{"compound": "a-InGaZnO4 (cooling rate 3 K/ps)", "system": "O atom (bonded to 1 In and 2 Ga; to 1 In, 2 Ga and 1 Zn without the defect; 2.75 Å from the defect) at interstitial H (charge +1; as a hydroxyl; nearest metals Ga at 2.3 Å, Ga at 2.7 Å, In at 2.8 Å, Zn at 2.9 Å and In at 3.0 Å)", "method": "r2SCAN", "remark": "not checked against measurements; a learned potential made the glass; includes a lasting rearrangement of the glass; without the cell's charged background, about 0.2 eV higher per unit of positive charge; with the core hole its sign may differ", "initial-state ΔBE(O 1s) vs. the O mean in the defect-free film [eV]": 0.12, "initial-state O 1s core-level shift (CLS) from the same atom's binding energy in the pristine structure [eV]": 0.15}